DFT results

* Sc6AsP2Se3 (C2/m): DFT-r2SCAN calculated density 4.506 g cm⁻³, nearest-neighbor distance averaged over all atoms 2.676 Å, cell length a 12.09 Å, b 5.402 Å, c 7.646 Å, conventional unit-cell parameter β 108.3 degrees
* TiTa3V2N6 (R32): DFT-HSE06 density of electronic states g(E) within roughly 0.4 eV on either side of the Fermi level 0.250 states/eV per atom
* lithium ruthenium fluoride (LiRuF6) (P312), +2% biaxial strain in the (11-20) plane: DFT-PBEsol computed band gap 1.02 eV
* Zr-Cu-Ga-Al compound ZrCuGaAl (Pmmm): PET-OMAD-S (machine-learned potential) atomic volume 15.8 Å³ per atom
* WSn3S3Se5 (P3m1): r2SCAN+rVV10 minimum optical phonon frequency ω_min at the Γ point (imaginary modes negative) 15.71 cm-1
* ordered Ta0.5Nb0.5W0.5Mo0.5 (P4mm): DFT (LDA) density of electronic states g(E) within roughly 0.2 eV on either side of the Fermi level 0.563 states/eV per atom, average Fermi velocity 7.612 10⁵ m/s
* tin cadmium selenide (SnCdSe2) (P63mc): sX-LDA atomic volume 29.9 Å³ per atom
* chromium aluminum sulfide (CrAlS3) (Cmc21): PBEsol+SOC largest single-site spin moment (m_max) 2.881 μB, largest absolute orbital contribution to an atom's magnetic moment 0.020 μB
* Zr3Ru (Immm): MS-PBEl enthalpy of formation -0.32 eV atom⁻¹
* ordered Sn0.5Ge0.5S0.25Se0.75 (R3m), -0.75% uniaxial strain along [11-20]: DFT-r2SCAN ⟨ε_⊥⟩ 0.395 %
* Sc-Zn-In compound Sc3ZnIn2 (P4/mmm): DFT-HSE06 atomic volume 21.1 Å³ per atom
* Si3Ge11 (R3m): DFT-PBEsol isotropic aggregate V_S 3.333 km/s, θ_D from elastic constants 390.6 K